α-cristobalite SiO2(101) with 4.9 single silanols per nm², reaction O-Sn(NMe2)3* + H2 → O-SnH(NMe2)2* + HNMe2 (co-reactant's ligand exchange; following O-H* + Sn(NMe2)4 → O-Sn(NMe2)3* + HNMe2; the grafted Sn is bonded to one O of the surface), 1.63 nm² cell by transition-state theory on r²SCAN+rVV10 (remark: this method missed its lab check on barriers) → log10 of the rate of crossing the barrier in s⁻¹ (from the gas at 1 Torr, per free site, 100 °C) -5.3, log10 of the rate of crossing the barrier in s⁻¹ (from the gas at 1 Torr, per free site, 200 °C) -3.4, log10 of the rate of crossing the barrier in s⁻¹ (from the gas at 1 Torr, per free site, 300 °C) -2.1, log10 of the rate of crossing the barrier in s⁻¹ (from the gas at 1 Torr, per free site, 400 °C) -1.3
otherwise hydrogen-terminated Si(110) surface, band of the bend of SiH bonded to Ge and two Si (mixed with the bend of SiH bonded to three Si; 3 modes per cell) beside the reacting site before the step SiH2Cl2(g) → SiHCl2* + H* (at two bonded surface atoms (bare Ge and bare Ge)), cell covering 1.3 square nanometres by rev-vdW-DF2 (remark: not checked against measurements) → infrared intensity (per cell, field normal to the surface) 2.6 km/mol